DFT results

## non-crystalline HfO₂ with 6.7 surface OH groups per square nanometer, reaction O-H* + Hf(NMe2)4 → O-Hf(NMe2)3* + HNMe2 (Hf(NMe2)4 = tetrakis(dimethylamido)hafnium) at a full inhibitor layer of benzotriazole (bound by benzotriazole + OH* → C6H4N3* + H2O; 4.2 per nm²), less one molecule per cell,, 1.19 nm² cell
ωB97M-V//r2SCAN+rVV10 results
remark: not checked against measurements; a surface atom is drawn up, over an unknown barrier; one patch of a glass that a learned potential made
reaction energy (from the separated reactants to the adsorbed products): 0.41 eV
reaction energy (from the separated reactants to the separated products): -0.12 eV

## model of the native oxide film on cobalt, wurtzite CoO(0001) with bridging OH at a surface density of 5.7 nm⁻², reaction Ru(cymene)(chd) → C16H21Ru* + H* (by C-H scission, and then H2O leaves to the gas, taking the surface's OH with it; Ru(cymene)(chd) = (1,3-cyclohexadiene)(p-cymene)ruthenium), 1.40 nm² cell
rev-vdW-DF2//r2SCAN+rVV10 results
remark: not checked against measurements; this method nearly closes the oxide's gap
reaction energy (from the separated reactants to the adsorbed products): -0.38 eV
reaction energy (from the separated reactants to the separated products): 0.52 eV
desorption energy of the gaseous product: 0.90 eV

## clean Ru(0001) surface, reaction CCTBA → Co2(CO)5(C6H10)* + CO* (CCTBA = dicobalt hexacarbonyl tert-butylacetylene) at a full inhibitor layer of aniline (bound by aniline → C6H6N* + ½ H2; 1.9 per nm²), 1.57 nm² cell
optB88-vdW//r2SCAN+rVV10 results
remark: not checked against measurements; other bonds change too
reaction energy (from the separated reactants to the adsorbed products): -3.59 eV

## OH/H-terminated Si(100)-(2×1) (one of each per dimer, all OH on the same side of the dimer row), reaction Ru(tmm)(CO)3 → Ru(tmm)(CO)2* + CO (Ru(tmm)(CO)3 = tricarbonyl(trimethylenemethane)ruthenium) at a full inhibitor layer of (dimethylamino)trimethylsilane (bound by SiMe3(NMe2) + H* → SiC3H9* + C2H7N; 3.4 per nm²), less one molecule per cell,, 1.18 nm² cell
r2SCAN+rVV10 results
remark: not checked against measurements
reaction energy (from the separated reactants to the adsorbed products): 1.19 eV
reaction energy (from the separated reactants to the separated products): 1.21 eV